DFT results

Formula; Space group; System; Method; Mean outward displacement of first-shell atoms from the defect site [angstrom]; Largest displacement of a host atom [angstrom]
α-PbO2-type SnO2; -; neutral O monovacancy, periodic cell with 48 atoms; r²SCAN; -0.067; 0.230
zinc-blende GaSb; F-43m; neutral Ga-on-Sb antisite, 32-atom cell; GGA-PBE; -0.202; 0.202
LiCuIn2Te4; I-4; neutral Li vacancy, under +2% of biaxial strain in the (001) plane, 32-atom cell; GGA-PBEsol; -0.197; 0.200
Ti2Ga; P63/mmc; neutral Ti monovacancy (11-fold site), periodic cell with 36 atoms; GGA-PBEsol; -0.059; 0.162
zinc-blende GaAs; -; neutral As monovacancy, periodic cell with 54 atoms; GGA-PBE; -0.126; 0.483
ordered Cd0.5Zn0.5SnO3; R3; neutral Sn-on-Cd antisite, periodic cell with 40 atoms; GGA-PBEsol; 0.002; 0.077
macedonite (PbTiO3); -; neutral Pb monovacancy, periodic cell with 30 atoms; GGA-PBEsol; 0.200; 0.558
Ti3Co3Ge2Si; P3; neutral Co-on-Ti antisite, periodic cell with 27 atoms; GGA-PBEsol; -0.034; 0.164
Si2CGe; Pm; neutral C vacancy (site 1 of 3), 24-atom cell; GGA-PBEsol; -0.206; 0.476
ordered Hf0.25Zr0.5Ti0.25N; P2/m; neutral N monovacancy (next to 1 Hf, 2 Ti and 3 Zr), periodic cell with 32 atoms; r²SCAN; 0.067; 0.118
MgAg6Cl8; Fm-3m; neutral Ag monovacancy, periodic cell with 30 atoms; GGA-PBEsol; 0.057; 0.106
Ga5AlP2As4; Pm; neutral Al-on-P antisite (next to 1 Al and 3 Ga), periodic cell with 24 atoms; GGA-PBEsol; 0.106; 0.127
Ge5Si7; P3m1; neutral Si vacancy (site 6 of 7), 36-atom cell; GGA-PBEsol; -0.554; 2.117
La4Mg3Zn; Im-3m; neutral Mg vacancy, 32-atom cell; r²SCAN; -0.090; 0.103
ilmenite-type LiNbO3; -; neutral Nb monovacancy, periodic cell with 40 atoms; GGA-PBEsol; 0.335; 0.546
Ta3WN4; P-6m2; neutral Ta monovacancy (site 1 of 2), periodic cell with 32 atoms; r²SCAN; 0.064; 0.105
Sn4Ge2SeTe5; P3m1; neutral Ge-on-Te antisite (site 1 of 5), periodic cell with 36 atoms; GGA-PBE; -0.325; 0.335
InAl2Sb3; P1; neutral In monovacancy (site 2 of 2), periodic cell with 24 atoms; r²SCAN; -0.221; 0.311
In2AlP3; P-3m1; neutral P monovacancy (next to 6 In), periodic cell with 24 atoms; GGA-PBE; 0.099; 0.099
MnSbSe2I; C2/m; neutral Mn-on-Sb antisite, periodic cell with 30 atoms; r²SCAN; -0.085; 0.222
LiAl; R-3m; neutral Li-on-Al antisite, (111)-oriented, in-plane biaxial strain of +2%, supercell size 32 atoms; GGA-PBEsol; -0.048; 0.080
ordered SnS0.5Se0.5Te; P3m1; neutral Te monovacancy (site 1 of 2), periodic cell with 24 atoms; PBE+D3(BJ); -0.067; 0.201
ordered Mg0.5Zn0.5O; P-4m2; neutral Mg monovacancy, periodic cell with 32 atoms; GGA-PBE; 0.232; 0.237
InGaAlSb3; P1; neutral Al monovacancy (site 1 of 2), periodic cell with 24 atoms; GGA-PBEsol; -0.316; 0.442